{"compound": "wurtzite AlN", "space_group": "P6_3mc", "system": "osmium atom occupying an aluminum lattice site, charge +2, spin 1/2, about Cs symmetry, nucleus: N with 1 Os at 1.94 Å and 3 Al at 1.94 to 1.95 Å, 1.94 Å from the atom with the most spin", "method": "PBEsol on HSE06 geometries", "isotropic part of the nitrogen-14 hyperfine tensor [MHz]": -0.53, "axial part b of the ¹⁴N hyperfine interaction (A∥ = a_iso + 2b) [MHz]": 1.47, "integrated spin magnetization in the atom's Voronoi volume [electrons]": 0.026}